the gas-phase ligand exchange Al(CH3)2Cl + SiH(CH3)3 → AlH(CH3)Cl + Si(CH3)4 was studied in CCSD(T)//ωB97X-D3(BJ) (remark: not checked against measurements), where its activation enthalpy at 298 K (from separated reactants, singlet path) equals 96.4 kJ/mol.
Within r²SCAN-D4//ωB97X-D3(BJ), the gas-phase ligand exchange SiCl(CH2CH3)2(CH3) + Zn(C2H5)2 → SiCl(CH2CH3)3 + Zn(C2H5)(CH3) (remark: not checked against measurements; a lower saddle may exist) is found to have an activation enthalpy at 298 K (from separated reactants, singlet path) of 167.0 kJ/mol.
the gas-phase silylation Rh(MeCp)(chd) + SiH4 → Rh(SiH3)(chd) + MeCpH (MeCpH: 1-methylcyclopentadiene, chd: 1,3-cyclohexadiene) was studied in PW6B95-D3(BJ)//ωB97X-D3(BJ) (remark: not checked against measurements; the saddle lies below the separated products; part of the path wasn't followed, so the barrier may be higher; a far lower saddle may exist), where its activation enthalpy at 298 K (from separated reactants, singlet path) equals 123.8 kJ/mol.
the protolytic ligand exchange Sb(N(CH3)2)3 + CH3OH → Sb(N(CH3)2)2(CH3O) + HN(CH3)2 in the gas phase was studied in ωB97M-V//ωB97X-D3(BJ) (remark: this method missed its lab check on activation energies), where its activation enthalpy at 298 K (from separated reactants, singlet path) equals 12.5 kJ/mol.